Simulation summary

Formula, Space group, Method, Result
Y8AsTe3S3, R-3m, r²SCAN+rVV10, states at the Fermi level per eV per atom of its element (Y 4d) 0.54; states at the Fermi level per eV per atom of its element (As 4s) 0.002; states at the Fermi level per eV per atom of its element (As 4p) 0.047; states at the Fermi level per eV per atom of its element (Te 5s) 0.004; states at the Fermi level per eV per atom of its element (Te 5p) 0.070; states at the Fermi level per eV per atom of its element (S 3p) 0.037
ZrNbZn17, R3m, r²SCAN, states at the Fermi level per eV per atom of its element (Zr 4d) 1.22; states at the Fermi level per eV per atom of its element (Nb 4d) 1.82; states at the Fermi level per eV per atom of its element (Zn 3d) 0.007
La12Co6Zn, Im-3, r²SCAN, states at the Fermi level per eV per atom of its element (La 5d) 0.71; states at the Fermi level per eV per atom of its element (La 4f) 0.078; states at the Fermi level per eV per atom of its element (Co 3d) 0.66; states at the Fermi level per eV per atom of its element (Zn 3d) 0.004
Cu2MgAlTe4, I-42m, r²SCAN+rVV10, states at the Fermi level per eV per atom of its element (Cu 3d) 0.73; states at the Fermi level per eV per atom of its element (Al 3p) 0.056; states at the Fermi level per eV per atom of its element (Te 5s) 0.009; states at the Fermi level per eV per atom of its element (Te 5p) 0.81